rhombohedral AlBiO3 / r2SCAN+rVV10 / energy of formation -2.34 eV per atom
Al3Fe5Ca8O20 [P1, #1] / r2SCAN+U / energy of formation -2.79 eV per atom
Na8Cu5O10 [Cm] / r²SCAN / energy of formation -1.23 eV per atom
CaP [P-62m, #189] / r²SCAN / energy of formation -1.28 eV per atom
Hf6C5 [C2/m, #12] / r²SCAN / energy of formation -1.05 eV per atom
zircon-type ScVO4 [I41/amd] / r2SCAN+U / energy of formation -3.07 eV per atom
Ag4Pd5 [I4/mmm, #139] / r²SCAN / energy of formation -0.06 eV per atom
CuPd2V [I4/mmm, #139] / r²SCAN / energy of formation -0.24 eV per atom
double perovskite LuBa2SbO6 / r2SCAN0 / energy of formation -2.98 eV per atom
Sr2IrAl [R3m] / rev-vdW-DF2 / energy of formation -0.45 eV per atom
Nb2DyK3O8 [P-3m1, #164] / r²SCAN / energy of formation -2.85 eV per atom
AuMgY [P-62m, #189] / r²SCAN / energy of formation -0.74 eV per atom
In6Cu6Lu [Immm, #71] / r²SCAN / energy of formation -0.16 eV per atom
WZn2O4 [C2/c, #15] / r²SCAN / energy of formation -1.76 eV per atom
CuY3O [Cmcm, #63] / r²SCAN / energy of formation -1.35 eV per atom
TiCu4S4 [I-42m, #121] / HSE06 / energy of formation -0.76 eV per atom
VHfO4 [P2/c, #13] / r2SCANh / energy of formation -3.26 eV per atom
Zr4AlGe7 [I-4m2] / r²SCAN / energy of formation -0.64 eV per atom
La4Pb2I3 [P-3m1, #164] / rev-vdW-DF2 / energy of formation -1.05 eV per atom
Hf4NaN5 [Immm, #71] / r²SCAN / energy of formation -1.73 eV per atom
ZnLa3O [Cmcm, #63] / r²SCAN / energy of formation -1.33 eV per atom
Ge4Te3Se [R3m] / r2SCAN+rVV10 / energy of formation -0.07 eV per atom
OsSbSe [P21/c, #14] / r2SCAN+rVV10 / energy of formation -0.25 eV per atom
Ca4TiN4 [P-1] / HSE06+D3 / energy of formation -1.33 eV per atom